Computed values

In3Se (R-3m), point defect I_{Se}, 1 of 7 replaced | GGA-PBEsol | density of states within about 0.4 eV of the Fermi level: 0.402 states/eV per atom
HfPd2Pt (P4/mmm), point defect Cu_{Pd}, doped with 12.5% copper | r²SCAN | density of states within about 0.4 eV of the Fermi level: 0.601 states/eV per atom
diiron silicide (P-3m1) | BEEF-vdW | density of states within about 0.4 eV of the Fermi level: 0.623 states/eV per atom | spin polarisation near the Fermi level: 28.84 % | largest spin moment on one atom: 2.555 μB
GaMg4Rh (I4/mcm) | r2SCAN+rVV10 | density of states within about 0.4 eV of the Fermi level: 0.354 states/eV per atom
Ba3CoMn2O9 (R3m), neutral point defect V_{Ba} (site 1 of 3), periodic cell with 30 atoms | GAM | density of states within about 0.4 eV of the Fermi level: 0.472 states/eV per atom | spin polarisation near the Fermi level: -57.04 % | net spin moment of the cell: 3.977 μB | largest spin moment on one atom: 2.874 μB
GaMgPd2 (Fm-3m), point defect In_{Mg}, 1 of 8 replaced | optPBE-vdW | density of states within about 0.4 eV of the Fermi level: 0.392 states/eV per atom
Pt2SSe5Ti (P3m1), neutral point defect V_{Pt} (next to 6 Se), periodic cell with 36 atoms | r2SCAN+D3(BJ) | density of states within about 0.4 eV of the Fermi level: 0.260 states/eV per atom
CLa6O5 (C2/m), neutral point defect V_{O} (site 3 of 3), periodic cell with 36 atoms | r²SCAN | density of states within about 0.4 eV of the Fermi level: 0.436 states/eV per atom
Cl4ORuTl, neutral point defect V_{Ru} in a sheet, periodic cell with 28 atoms | HSE | density of states within about 0.4 eV of the Fermi level: 0.343 states/eV per atom
CuInLu (P31m), point defect Ca_{Lu}, 1 of 9 replaced | optB88-vdW | density of states within about 0.4 eV of the Fermi level: 0.444 states/eV per atom
Ir3MgSb4Sr2 (P-4m2), neutral point defect Sb_{Ir} (4-fold site), periodic cell with 30 atoms | r2SCAN+SOC | density of states within about 0.4 eV of the Fermi level: 0.375 states/eV per atom
CuGaMg6 (Amm2) | GGA-PBEsol | density of states within about 0.4 eV of the Fermi level: 0.334 states/eV per atom